Computed values

dissociation of adsorbed C2H4 into CH2CH* and H* on Si-terminated C54 TiSi2(111)
functional: harmonic transition-state theory on rev-vdW-DF2
remark: this method missed its lab check on barriers
200 °C forward rate constant, log10(k/s⁻¹): 6.9
300 °C forward rate constant, log10(k/s⁻¹): 7.9
400 °C forward rate constant, log10(k/s⁻¹): 8.7
log10 kb (s⁻¹ per site, unit coverages) at 300 °C: 7.1
log10 of the reactive sticking probability at 300 °C: -2.0

RuO(CH2CHCHCH2)* → RuO* + CH2CHCHCH2* on Ru(10-11)
functional: harmonic transition-state theory on RPBE//rev-vdW-DF2
200 °C forward rate constant, log10(k/s⁻¹): 1.3
300 °C forward rate constant, log10(k/s⁻¹): 3.3
400 °C forward rate constant, log10(k/s⁻¹): 4.7
log10 kb (s⁻¹ per site, unit coverages) at 300 °C: 4.0

CHCHCH* + O* → CHCHC* + OH* step on the (211) surface of Rh
functional: harmonic transition-state theory on rev-vdW-DF2
remark: this method missed its lab check on barriers
lg(kf/s⁻¹) at 200 °C, site-normalised, unit coverages: 3.1
lg(kf/s⁻¹) at 300 °C, site-normalised, unit coverages: 4.8
lg(kf/s⁻¹) at 400 °C, site-normalised, unit coverages: 6.0
log10 kb (s⁻¹ per site, unit coverages) at 300 °C: -1.0

CCCHCHCCC* → CCHCHCC* + C2* on Mo(110)
functional: harmonic transition-state theory on r2SCAN+rVV10//rev-vdW-DF2
remark: the same calculation in rev-vdW-DF2 missed its lab check on barriers; the saddle has no imaginary mode on a rigid slab
200 °C forward rate constant, log10(k/s⁻¹): 1.5
300 °C forward rate constant, log10(k/s⁻¹): 3.5
400 °C forward rate constant, log10(k/s⁻¹): 5.0
log10 kb (s⁻¹ per site, unit coverages) at 300 °C: -1.7

reaction Ru(Me-amd)2(CO)2* → Ru(Me-amd)(CO)2* + Me-amd* on Ru/Si-terminated CsCl-type RuSi(110), Me-amd: N,N'-dimethylacetamidinate
functional: harmonic transition-state theory on r2SCAN+rVV10//rev-vdW-DF2
remark: the same calculation in rev-vdW-DF2 missed its lab check on barriers; DFT didn't follow the whole path
200 °C forward rate constant, log10(k/s⁻¹): 6.0
300 °C forward rate constant, log10(k/s⁻¹): 6.8
400 °C forward rate constant, log10(k/s⁻¹): 7.3
log10 kb (s⁻¹ per site, unit coverages) at 300 °C: -16.7
log10 of the reactive sticking probability at 300 °C: -2.9

reaction MoF* + H* → Mo* + HF* on Mo/Si-terminated tetragonal MoSi2(110)
functional: harmonic transition-state theory on RPBE//rev-vdW-DF2
remark: the saddle is only one stage's, and another may be higher; DFT didn't follow the whole path
lg(kf/s⁻¹) at 200 °C, site-normalised, unit coverages: -6.5
lg(kf/s⁻¹) at 300 °C, site-normalised, unit coverages: -2.9
lg(kf/s⁻¹) at 400 °C, site-normalised, unit coverages: -0.4
log10 kb (s⁻¹ per site, unit coverages) at 300 °C: 13.1

reaction Ir(EtCp)(cod)* + O* → Ir(cyclo[C(CHCH3)CHCHCHCH])(cod)* + OH* on Ir(111), cod: 1,5-cyclooctadiene
functional: harmonic transition-state theory on RPBE//rev-vdW-DF2
lg(kf/s⁻¹) at 200 °C, site-normalised, unit coverages: 0.7
lg(kf/s⁻¹) at 300 °C, site-normalised, unit coverages: 3.0
lg(kf/s⁻¹) at 400 °C, site-normalised, unit coverages: 4.6
log10 kb (s⁻¹ per site, unit coverages) at 300 °C: -4.5

*CH3CNCH3 → *CH3NCCH2 + *H on RuAl(100) (Al-terminated)
functional: harmonic transition-state theory on optB88-vdW//rev-vdW-DF2
remark: the same calculation in rev-vdW-DF2 missed its lab check on barriers
200 °C forward rate constant, log10(k/s⁻¹): -0.5
300 °C forward rate constant, log10(k/s⁻¹): 1.7
400 °C forward rate constant, log10(k/s⁻¹): 3.3
log10 kb (s⁻¹ per site, unit coverages) at 300 °C: 3.0

the reaction Ti(NH2)Cl2* → Ti(HCl)(NH)Cl* on N/Ti-terminated TiN(100)
functional: harmonic transition-state theory on r2SCAN+rVV10//rev-vdW-DF2
remark: the same calculation in rev-vdW-DF2 missed its lab check on barriers
200 °C forward rate constant, log10(k/s⁻¹): -12.9
300 °C forward rate constant, log10(k/s⁻¹): -8.1
400 °C forward rate constant, log10(k/s⁻¹): -4.8
decadic logarithm of the backward rate coefficient in s⁻¹ at 300 °C: 11.7

the reaction CH3NC* → CH2NC* + H* on W(110)
functional: harmonic transition-state theory on RPBE//rev-vdW-DF2
200 °C forward rate constant, log10(k/s⁻¹): 3.2
300 °C forward rate constant, log10(k/s⁻¹): 4.8
400 °C forward rate constant, log10(k/s⁻¹): 5.9
log10 kb (s⁻¹ per site, unit coverages) at 300 °C: 5.7

the reaction Me-amd* + HI* → HMe-amd* + I* on Cu(111), HMe-amd: N,N'-dimethylacetamidine, Me-amd: N,N'-dimethylacetamidinate
functional: harmonic transition-state theory on r2SCAN+rVV10//rev-vdW-DF2
remark: the same calculation in rev-vdW-DF2 missed its lab check on barriers; probably too high; no saddle, as the path falls straight to the products
lg(kf/s⁻¹) at 200 °C, site-normalised, unit coverages: 13.0
lg(kf/s⁻¹) at 300 °C, site-normalised, unit coverages: 13.1
lg(kf/s⁻¹) at 400 °C, site-normalised, unit coverages: 13.1
log10 kb (s⁻¹ per site, unit coverages) at 300 °C: 0.0

CH3NH* → CH3N* + H* step on the Si-terminated PtSi(011) slab (axes b < a < c)
functional: harmonic transition-state theory on RPBE//rev-vdW-DF2
200 °C forward rate constant, log10(k/s⁻¹): -5.5
300 °C forward rate constant, log10(k/s⁻¹): -2.3
400 °C forward rate constant, log10(k/s⁻¹): -0.1

reaction CoCl2* + Si* → CoCl* + SiCl* on Co/Si-terminated CoSi(100)
functional: harmonic transition-state theory on RPBE//rev-vdW-DF2
remark: the saddle is only one stage's, and another may be higher; the barrier may be too low, as DFT didn't follow the whole path; DFT didn't follow the whole path
lg(kf/s⁻¹) at 200 °C, site-normalised, unit coverages: 10.1
lg(kf/s⁻¹) at 300 °C, site-normalised, unit coverages: 10.8
lg(kf/s⁻¹) at 400 °C, site-normalised, unit coverages: 11.3

hydrogen atom transfer from adsorbed cyclo[CH2CH2CHCHCH] to the Co/Si-terminated CoSi2(110) surface to leave adsorbed cyclopentadiene
functional: harmonic transition-state theory on RPBE//rev-vdW-DF2
remark: the barrier may be too low, as DFT didn't follow the whole path
200 °C forward rate constant, log10(k/s⁻¹): 5.1
300 °C forward rate constant, log10(k/s⁻¹): 6.4
400 °C forward rate constant, log10(k/s⁻¹): 7.3
log10 kb (s⁻¹ per site, unit coverages) at 300 °C: 7.1

the reaction Ti(CH3CH(CH2)CH3)Br3* + H* → TiBr3* + CH3CH(CH3)CH3* on Al-terminated γ-TiAl(110)
functional: harmonic transition-state theory on optB88-vdW//rev-vdW-DF2
remark: the same calculation in rev-vdW-DF2 missed its lab check on barriers; a much lower path may exist
lg(kf/s⁻¹) at 200 °C, site-normalised, unit coverages: 0.0
lg(kf/s⁻¹) at 300 °C, site-normalised, unit coverages: 2.4
lg(kf/s⁻¹) at 400 °C, site-normalised, unit coverages: 4.0
log10 kb (s⁻¹ per site, unit coverages) at 300 °C: 0.7

*CH2 → *CH + *H on NiSi2(111) (Si-terminated)
functional: harmonic transition-state theory on optB88-vdW//rev-vdW-DF2
remark: the same calculation in rev-vdW-DF2 missed its lab check on barriers
200 °C forward rate constant, log10(k/s⁻¹): -1.9
300 °C forward rate constant, log10(k/s⁻¹): 0.7
400 °C forward rate constant, log10(k/s⁻¹): 2.6
log10 kb (s⁻¹ per site, unit coverages) at 300 °C: 4.0

AlFI2(ads) → AlI2(ads) + F(ads) on IrAl(110) with mixed Al/Ir termination
functional: harmonic transition-state theory on optB88-vdW//rev-vdW-DF2
remark: the same calculation in rev-vdW-DF2 missed its lab check on barriers; further bonds break past the saddle
200 °C forward rate constant, log10(k/s⁻¹): -2.5
300 °C forward rate constant, log10(k/s⁻¹): 0.1
400 °C forward rate constant, log10(k/s⁻¹): 1.9
log10 kb (s⁻¹ per site, unit coverages) at 300 °C: 10.8
log10 of the reactive sticking probability at 300 °C: 0.0

dissociation of adsorbed cyclo[CH2CHCHCHCHCH] into adsorbed C6H6 and H on the Co(0001) surface
functional: harmonic transition-state theory on RPBE//rev-vdW-DF2
200 °C forward rate constant, log10(k/s⁻¹): 8.7
300 °C forward rate constant, log10(k/s⁻¹): 9.5
400 °C forward rate constant, log10(k/s⁻¹): 10.1
log10 kb (s⁻¹ per site, unit coverages) at 300 °C: 3.9

CH3NHCH2CH2* → CH3NHCH2CH* + H* on Ni(111)
functional: harmonic transition-state theory on RPBE//rev-vdW-DF2
200 °C forward rate constant, log10(k/s⁻¹): 7.5
300 °C forward rate constant, log10(k/s⁻¹): 8.5
400 °C forward rate constant, log10(k/s⁻¹): 9.2
log10 kb (s⁻¹ per site, unit coverages) at 300 °C: 7.7

the reaction AlCl2* → AlCl* + Cl* on Al/Co-terminated CoAl(110)
functional: harmonic transition-state theory on optB88-vdW//rev-vdW-DF2
remark: the same calculation in rev-vdW-DF2 missed its lab check on barriers
200 °C forward rate constant, log10(k/s⁻¹): 10.4
300 °C forward rate constant, log10(k/s⁻¹): 10.8
400 °C forward rate constant, log10(k/s⁻¹): 11.0
log10 kb (s⁻¹ per site, unit coverages) at 300 °C: 8.7

reaction Sc(acac)3* + H* → Sc(acac)2* + Hacac* on Al/Sc-terminated Al3Sc(111), Hacac: acetylacetone (enol), acac: acetylacetonate
functional: harmonic transition-state theory on RPBE//rev-vdW-DF2
remark: DFT didn't follow the whole path
lg(kf/s⁻¹) at 200 °C, site-normalised, unit coverages: -5.4
lg(kf/s⁻¹) at 300 °C, site-normalised, unit coverages: -2.0
lg(kf/s⁻¹) at 400 °C, site-normalised, unit coverages: 0.3
log10 kb (s⁻¹ per site, unit coverages) at 300 °C: 10.7

the reaction COH* → CO* + H* on Mo/N-terminated β-Mo2N(001)
functional: harmonic transition-state theory on optB88-vdW//rev-vdW-DF2
remark: the same calculation in rev-vdW-DF2 missed its lab check on barriers
200 °C forward rate constant, log10(k/s⁻¹): 5.1
300 °C forward rate constant, log10(k/s⁻¹): 6.6
400 °C forward rate constant, log10(k/s⁻¹): 7.6
log10 kb (s⁻¹ per site, unit coverages) at 300 °C: -1.3